Computed values

Task: estimate the HSE06 result for TiGeO4 [Cmmm].
Answer: calculated least direct gap 2.90 eV

Task: estimate the r²SCAN result for Y2HfO5 [C2/c, No. 15].
Answer: shear modulus 47 GPa and Young's modulus 121 GPa

Task: estimate the r2SCAN+U result for copper(I) orthovanadate (Cu3VO4) [Pmn2_1, No. 31].
Answer: volume 11.1 Å³/atom

Q: What does the study of a defect (r2SCAN+rVV10, along one configuration coordinate) give for a P-on-S substitution (P_S) in tetraarsenic trisulfide (As4S3) [Pnma, No. 62] (remark: relaxed again to a volume 9% larger than its try's)?
A: The defect's Huang-Rhys factor is 6.2 and the room-temperature width of the acceptor's emission band is 0.24 eV.

Q: What does r²SCAN give for HfZr2C2 [C2/c]?
A: The bulk modulus is 170 GPa.

Q: What does r²SCAN give for MnN4 [I4_1/amd, No. 141]?
A: The net moment is 0.60 μB/atom.

Task: estimate the r²SCAN result for LiAgSiS3 [C222_1, No. 20].
Answer: electronic permittivity by r2SCAN 5.13

Task: estimate the HSE06 result for ordered ThGe0.5Si1.5 [Imm2, No. 44].
Answer: net moment 0.00 μB/atom

Task: estimate the HSEsol result for BaLuHO2 [Imma, No. 74].
Answer: calculated least direct gap 4.64 eV, density 7.55 g/cm³ and energy above competing phases 59 meV/atom

Q: What does HSE06 give for yttrium oxytungstate (Y2WO6) [P4_2/mnm, No. 136]?
A: The calculated band gap is 4.11 eV.

Q: What does r²SCAN give for the (013) surface of ReCoB [Pnma] (no spin)?
A: The surface energy is 3.12 J/m2.

Task: estimate the r²SCAN result for Li2Pt6Ru3IrO12 [P312].
Answer: largest atomic moment 1.15 μB, magnetisation 0.05 T, size of the spin polarisation at Fermi level 9 % and lead of parallel spins over the best other order -7 meV per magnetic atom

Task: estimate the r²SCAN result for SmTa3O9 [Pmc2_1, No. 26].
Answer: bulk modulus 136 GPa

Task: estimate the r²SCAN result for the (110) surface of Sc5Pt2In4 [Pbam].
Answer: surface energy 1.41 J/m2

Task: estimate the r²SCAN result for monocalcium gallate (CaGa2O4) [Pna2_1, No. 33].
Answer: bulk modulus 88 GPa

Task: estimate the r²SCAN result for ZrTa2C3 [C2/c, No. 15].
Answer: calculated band gap 0.00 eV